When YRhZnGe2 (I-4m2) is calculated with DFT (r2SCAN), the unscreened Drude ħω_p is 3.86 eV, the lowest unscreened intraband plasma energy over electric-field directions is 3.73 eV, the ħω of the lowest plasmon is 15.97 eV, the localised surface plasmon Q factor (−ε$_1$/ε$_2$) for 633 nm light is 0.04, the solar absorptance at zero transmittance is 46 % and the T$_{vis}$ of a 10 nm film is 29 %.